Computed values

Within PBEsol, NaI (Fm-3m) (+2.4% biaxial strain in the (001) plane, other dimensions held) is found to have a mean nearest-neighbour (NN) spacing of 3.196 Å, a shortest I–neighbor distance in the first coordination shell of 3.196 Å and a distance from I to its farthest first-shell neighbor of 3.273 Å.
Within PBE, PtFe5 (C2/m) (cell parameters taken from PtNi5) is found to have a mean nearest-neighbour (NN) spacing of 2.544 Å and an average distance from the Fe site to its 12 nearest neighbors of 2.555 Å.
TaNbV3Mn (R3m) (biaxially strained by +2% in the (0001) plane, cell otherwise fixed) was studied in PBE, where its mean nearest-neighbour (NN) spacing equals 2.627 Å, its shortest Nb–neighbor distance in the first coordination shell equals 2.904 Å and its distance from Nb to its farthest first-shell neighbor equals 3.131 Å.
Within r2SCAN+rVV10, ScPbPBr2 (P-6m2) (cell parameters taken from ScPbPI2) is found to have a mean nearest-neighbour (NN) spacing of 2.846 Å and an average distance from the Br site to its 3 nearest neighbors of 3.087 Å.
Hf2Rh (I4/mcm) (biaxially strained by +2% in the (100) plane, cell otherwise fixed) was studied in r²SCAN, where its mean nearest-neighbour (NN) spacing equals 2.781 Å, its shortest Rh–neighbor distance in the first coordination shell equals 2.781 Å and its distance from Rh to its farthest first-shell neighbor equals 2.888 Å.
Ga5AlN5P (P3m1) (+0.75% shear strain between [1-100] and [11-20]) was studied in PBEsol, where its mean nearest-neighbour (NN) spacing equals 1.970 Å, its shortest Al–neighbor distance in the first coordination shell equals 1.897 Å and its distance from Al to its farthest first-shell neighbor equals 1.962 Å.
Within PBE, Pt2SiGe (Pmc21) (biaxially strained by +1% in the (001) plane, cell otherwise fixed) is found to have a mean nearest-neighbour (NN) spacing of 2.452 Å, a shortest Pt–neighbor distance in the first coordination shell of 2.401 Å and a distance from Pt to its farthest first-shell neighbor of 3.024 Å.
Pt8Ge3Si5 (Pm) (+3% shear strain between [010] and [100]) was studied in LDA, where its mean nearest-neighbour (NN) spacing equals 2.415 Å, its shortest Ge–neighbor distance in the first coordination shell equals 2.473 Å and its distance from Ge to its farthest first-shell neighbor equals 2.942 Å.